Computed values

a-InGaZnO4 model prepared by cooling at 3 K/ps, O atom (bonded to 2 In and 1 Ga; 2.91 Å from the defect) at an O vacancy (charge 0; the missing O was bonded to 1 In, 1 Ga and 2 Zn; nearest metals Ga at 1.5 Å, Zn at 1.5 Å, In at 2.2 Å, Zn at 2.5 Å and Zn at 3.6 Å) by r2SCAN (remark: not checked against measurements; a learned potential made the glass; with the core hole its sign may differ) => ΔE_B(O 1s, initial state) with respect to the pristine-film O average 0.15 eV, O 1s binding energy shift without final-state effects, relative to the same atom in the absence of the defect -0.14 eV